First-principles data

Crystal & Space group & System & Method & Remark & Result \\
\hline
wurtzite AlN & P63mc & Al-site Li next to a vacancy on the N sublattice, charge -2, spin 1/2, about Cs symmetry, nucleus: N with 3 Al at 1.83 Å and 1 Li at 2.02 Å, 4.87 Å from the atom with the most spin & r2SCAN on HSE06 geometries & in a test radical the isotropic part was over 25% off the all-electron value & ¹⁴N isotropic hyperfine coupling constant 3.37 MHz; nitrogen-14 anisotropic hyperfine parameter (A∥ − a)/2 0.28 MHz \\
α-GaN & - & Ga-site In next to a vacancy on the Ga sublattice, charge -1, spin 1, about Cs symmetry, nucleus: N with 2 Ga at 1.85 Å and 1 In at 2.04 Å, 3.3 Å from the atom with the most spin & r2SCAN on HSE06 geometries & in a test radical the isotropic part was over 25% off the all-electron value & ¹⁴N isotropic hyperfine coupling constant 10.5 MHz; nitrogen-14 anisotropic hyperfine parameter (A∥ − a)/2 3.43 MHz \\
h-BN & P63/mmc & B-site C next to a vacancy on the B sublattice, at the measured lattice, charge -1, spin 1/2, about Cs symmetry, nucleus: N with 2 B at 1.38 to 1.40 Å, 2.52 Å from the atom with the most spin & HSE & - & ¹⁴N isotropic hyperfine coupling constant 97.4 MHz; nitrogen-14 anisotropic hyperfine parameter (A∥ − a)/2 21.4 MHz; quadrupolar coupling constant C_Q for nitrogen-14 -0.85 MHz; η_Q 0.36; atomic spin population (Voronoi partitioning) 0.433 electrons; PAW-sphere s spin population of the atom 0.038 electrons \\